First-principles data

Crystal	Space group	System	Functional	Remark	Result
Ir6MnNb4Ru	C2/m	-	DFT (PBEsol)	doubtful: it relaxed to a cell whose proportions differ from the given one's by over 8%	formation energy -0.5 eV per atom
GdGa2	P6/mmm	(11-20) surface, 8.4 Å film	hybrid DFT (HSE06)	doubtful: it includes the strain energy of another functional's geometry	surface energy 1.4 J/m²
MoS8SnW2	Pmm2	Sb_{W} (site 1 of 2), site fraction 1/4	HSE06+D3(BJ)	-	substitution energy 4.2 eV
Ru3Ti5	P4/mmm	(110) surface plane, thickness t = 10.8 Å	HISS	doubtful: it includes the strain energy of another functional's geometry	surface energy 2.6 J/m²